## In on Si's site near the interface of amorphous SiO2 on amorphous InGaZnO4, 2.1 Å into the amorphous SiO2 from interface 2, at a site bonded to 4 O
hybrid DFT (HSE06) results
remark: one site in one model; includes a wider rearrangement of the stack; involves a charge at which the stack's own anions bond to each other; not converged with the cell's size; this method missed its lab check
(+1/-1) charge transition level above the VBM of amorphous InGaZnO₄: 1.16 eV
E_CBM(a-InGaZnO₄) − ε(+1/-1): 1.46 eV
(+1/-1) charge transition level above the VBM of amorphous SiO₂: 2.18 eV
E_CBM(a-SiO₂) − ε(+1/-1): 5.29 eV